Simulation summary

| crystal | symmetry | case | theory | remark | result |
|---|---|---|---|---|---|
| gaseous WCl5 | - | name: tungsten pentachloride | binary-encounter-Bethe (BEB) theory on G0W0 levels//ωB97X-D3(BJ) | not checked against measurements | total electron-impact ionization cross section at 70 eV 21.8 Å²; total electron-impact ionization cross section at 100 eV 20.9 Å²; total electron-impact ionization cross section at 200 eV 16.1 Å²; total electron-impact ionization cross section at 500 eV 9.26 Å²; total electron-impact ionization cross section at 1000 eV 5.56 Å² |
| intergranular diffusion of Ga along the Σ5 (210)[001] symmetrical tilt boundary in fcc Rh | - | - | r2SCAN meta-GGA | this method missed its lab check | energy of the substitutional Ga above the most stable state of Ga there 0.00 eV; energy of the pair of substitutional Ga and a vacancy on Rh sites above the most stable state of Ga there 1.16 eV; energy of the Ga interstitial or interstitialcy above the most stable state of Ga there 0.62 eV |
| reaction of SiHCl2F with HF to form SiHClF2 and HCl in the gas phase | - | - | CCSD(T)//ωB97X-D3(BJ) | the same calculation in ωB97M-V missed its lab check on activation energies | activation enthalpy at 298 K (from separated reactants, singlet path) 110.5 kJ/mol |
| MgO | Fm-3m | B on O's site, neutral, 3 unpaired electrons | GGA-PBEsol | - | on-site force constant of B (in any direction) 13.3 eV/Å² |
| aqueous cleavage of the Si-C bond of Si(OH)F2-CH2SiH3 (a cluster model of SiC or SiCO) by water (helped by ethylenediamine) | - | 3 extra explicit H2O, [etchant] = 1 M, associative pathway | ωB97M-V/C-PCM//B3LYP-D4 | this method missed its lab check | Gibbs energy barrier at 25 °C (largest rise from the reactants or any minimum reached first) 138.4 kJ/mol; log10 of the Eyring rate per bond in s⁻¹ (25 °C, 1 mol/L of etchant) -11.5 |
| clean TiN(100) after substituting O for N at 5.6 nm⁻² | - | recoil ejection of Ti from the surface, outward kick perpendicular to the surface on the Ti atom (3 Ti-N plus 2 Ti-O surface bonds, 0.27 Å below the top atom), 0.71 nm² supercell at 0 K, one trajectory after 7.839 eV recoil | r2SCAN molecular dynamics | - | magnetic moment within the Ti's atomic spheres (at 109.36 fs) 2.46 μB; magnetic moment within the Ti's atomic spheres (at 137.43 fs) 2.50 μB; magnetic moment within the Ti's atomic spheres (at 171.11 fs) 2.52 μB |
| diamond(100)(2×1) with each dimer atom capped by one H | - | etch step H2O2(g) → H2O (near the surface, with no covalent bond to it) + O (on a further C and a further H), with the surface's C-H parted (the first reaction of H2O2 near the C-C back bond of (*C)2(*CH)CH), simulation cell with a 1.01 nm² cross-section parallel to the surface | RPBE//r2SCAN+rVV10 | not checked against measurements | adsorption energy before reaction (negative if bound) 0.08 eV; reaction energy (from the separated reactants to the product) -2.49 eV |
| CoH(PF3)4 adsorbed on the H-precovered (10.2 nm⁻²), Co/Si-terminated CoSi(100) surface | - | 1.56 nm² of surface per periodic cell | rev-vdW-DF2 | - | longest Co-P bond length within the adsorbate 2.08 Å; longest F-P bond length within the adsorbate 1.58 Å; Co-H bond length within the adsorbate 1.50 Å |
| GaAs | F-43m, No. 216 | P_As at the As core of the 90° Shockley partial dislocation, Burgers vector 1/6⟨112⟩, line along ⟨110⟩, glide plane (111), core structure: glide set, with the double-period reconstruction, one defect per 16.0 Å of line | r2SCAN meta-GGA | this method missed its lab check in Si | binding energy to the dislocation (positive if they attract, Fermi level 0.2 eV above the valence band) 0.15 eV; binding energy to the dislocation (positive if they attract, Fermi level 0.82 eV above the valence band) 0.61 eV |
| TiAlN2 | I41/amd, No. 141 | vacancy-mediated Cd diffusion, ordered alloy, substitutional on the N site, paired with a N vacancy | optB86b-vdW on r2SCAN geometries | not checked against measurements; activation energies built on it missed their lab check | migration barrier (within the (001) plane) 3.42 eV; upper bound on the migration barrier (in all three dimensions) 3.62 eV |
| monoclinic HfO2 | P21/c | N on O's site next to Y on Hf's site, charge +3, spin 1/2, on the O site with 3 Hf at a mean 2.08 Å, about C1 symmetry, nucleus: Hf with 7 O at 2.03 to 2.31 Å, 3.08 Å from the atom with the most spin | HSE06 hybrid DFT | the isotropic part lacks core polarization | isotropic ¹⁷⁷Hf hyperfine coupling a 21.2 MHz; axial ¹⁷⁷Hf hyperfine coupling b (A∥ = a + 2b) 1.95 MHz |
| Ru | Fm-3m, No. 225 | one-dimensional strain normal to (111), laterally clamped | r2SCAN meta-GGA | run without spin, though a magnetic state lies lower at the highest stress; past the first instability in r2SCAN | true tensile stress (at 24% tensile strain) 53.1 GPa |
| reaction of SnCl2 with SiHCl3 to form Sn(SiCl3)Cl and HCl in the gas phase | - | - | transition-state theory with Eckart tunneling on ωB97M-V//ωB97X-D3(BJ) | not checked against measurements | log10 of the reaction probability per collision (100 °C, high-pressure limit) -24.7; log10 of the reaction probability per collision (200 °C, high-pressure limit) -20.6; log10 of the reaction probability per collision (300 °C, high-pressure limit) -17.9; log10 of the reaction probability per collision (400 °C, high-pressure limit) -16.0 |
| AlCl3* → AlCl2* + Cl* on Al/Ni-terminated NiAl(110) with 8.5 preadsorbed CO per nm² | - | 0.94 nm² of surface per periodic cell | r2SCAN+rVV10//rev-vdW-DF2 | the same calculation in rev-vdW-DF2 missed its lab check on clean surfaces' barriers; the barrier may be too high, as the path starts above the reactants' lowest state; the saddle has no imaginary mode on a rigid slab | activation barrier from the adsorbed reactant 0.53 eV |
| InSb (F-43m) with S on 6.25% of the Sb sites (9.0×10²⁰ cm⁻³) | - | periodic array of neutral dopants, at the undoped r2SCAN+rVV10 lattice, no spin-orbit coupling | r2SCAN meta-GGA | not checked against measurements | spectral weight kept by the unfolded band (at the Fermi surface) 68 %; share of the band on S (at the Fermi surface) 5.1 %; share of the band on the replaced atom before doping (at the Fermi surface) 2.9 % |
| wurtzite AlN | P63mc, No. 186 | Zn_Al-Ti_Al, charge +1, spin 1/2, about Cs symmetry, nucleus: N with 3 Al at 1.90 to 1.91 Å and 1 Zn at 2.21 Å, with the most spin | PBEsol on HSE06 geometries | - | isotropic ¹⁴N hyperfine coupling a 9.90 MHz; axial ¹⁴N hyperfine coupling b (A∥ = a + 2b) 18.6 MHz; quadrupole coupling eQVzz/h of ¹⁴N 3.75 MHz; net spin on the atom (in its Voronoi cell) 0.393 electrons |